diffusion Monte Carlo on cohesion (with LDA's fixed nodes) predicts that zirconium dibromide (ZrBr2) [R3m] has a DMC cohesive energy of 4.45 eV per atom.

In experiments on MgCO3 (R-3c), the cohesive energy is 2707.7 kJ/mol (298 K). diffusion Monte Carlo on cohesion (with LDA's fixed nodes) gives magnesite (magnesium carbonate) [R-3c] a DMC cohesive energy of 5.68 eV per atom.

diffusion Monte Carlo on cohesion (with LDA's fixed nodes) predicts that lithium orthothiosilicate (Li4SiS4) [Pnma] has a DMC cohesive energy of 3.92 eV per atom.

diffusion Monte Carlo on cohesion (with LDA's fixed nodes) gives (ClO2F)2(Cl2)(ClF3)2 [P-1] a DMC cohesive energy of 1.63 eV per atom.

diffusion Monte Carlo on cohesion (with LDA's fixed nodes) gives Na3LaBr6 [R3] a DMC cohesive energy of 3.63 eV per atom.

diffusion Monte Carlo on cohesion (with LDA's fixed nodes) gives LaBr2F [P63/mmc] a DMC cohesive energy of 5.17 eV per atom.

diffusion Monte Carlo on cohesion (with LDA's fixed nodes) predicts that Sc2O2S [P-3m1] has a DMC cohesive energy of 6.59 eV per atom.

diffusion Monte Carlo on cohesion (with LDA's fixed nodes) gives BeZr6I12 [R-3] a DMC cohesive energy of 3.77 eV per atom.

diffusion Monte Carlo on cohesion (with LDA's fixed nodes) gives T2-MgAl2C2 [P-3m1] a DMC cohesive energy of 4.93 eV per atom.

diffusion Monte Carlo on cohesion (with LDA's fixed nodes) predicts that zircon-type scandium arsenate [I41/amd] has a DMC cohesive energy of 5.49 eV per atom.

Measurements on Sb2O5 (C2/c) find a cohesive energy of 4.2 eV per atom. diffusion Monte Carlo on cohesion (with LDA's fixed nodes) predicts that antimony(V) oxide (Sb2O5) [C2/c] has a DMC cohesive energy of 4.32 eV per atom.

diffusion Monte Carlo on cohesion (with LDA's fixed nodes) gives ditellurium bromide (Te2Br) [C2/m] a DMC cohesive energy of 2.14 eV per atom.